TiNbMoGe [P4mm, No. 99]; PET-OMat-S (machine-learned potential); bulk modulus: 163 GPa
Mg3BeS2Se2 [R3m, No. 160]; PET-MAD-S 1.6 (machine-learned potential); bulk modulus: 56 GPa
Fr2CuF5 [P4/mmm, No. 123]; DFT (PBEsol) (remark: doubtful); bulk modulus: 24 GPa
Pb4O2F2IBr [Cmm2, No. 35]; DFT (PBEsol); bulk modulus: 36 GPa
La4Ni3PtZn2 [Cm, No. 8]; DFT (PBEsol); bulk modulus: 86 GPa
Mo2RhC [P6_3/mmc, No. 194]; DFT (PBEsol); bulk modulus: 280 GPa
LiIn4F5 [I4/m, No. 87]; DFT (PBEsol); bulk modulus: 34 GPa
Cd5SeTe4 [Imm2, No. 44]; DFT (PBEsol); bulk modulus: 43 GPa
V6Sn2O [P-3m1, No. 164]; MACE-MPA-0 (machine-learned potential) (remark: doubtful: it relaxed to a cell whose proportions differ from the given one's by over 8%); bulk modulus: 113 GPa
rock-salt CaO [Fm-3m]; AFQMC; bulk modulus: 114 GPa [experiment: bulk modulus 112.5 GPa (rock salt, 298 K, adiabatic, from single-crystal elastic constants, ultrasonic pulse)]
Sn4CdTe5 [I4/m]; HSE06 hybrid DFT; bulk modulus: 44 GPa
CsPbSb [P63mc]; PET-MAD-S 1.6+D3(BJ) (machine-learned potential); bulk modulus: 20 GPa
Ca2TiGeO6 [Fm-3m, No. 225]; DFT-LDA; bulk modulus: 213 GPa
ScTiW4 [F-43m, No. 216]; DFT (PBEsol); bulk modulus: 213 GPa
Mg3RhCd2 [P4/mmm, No. 123]; r2SCAN meta-GGA; bulk modulus: 68 GPa
Fe3CoNi2 [Pmmm]; PET-OMat-S (machine-learned potential); bulk modulus: 157 GPa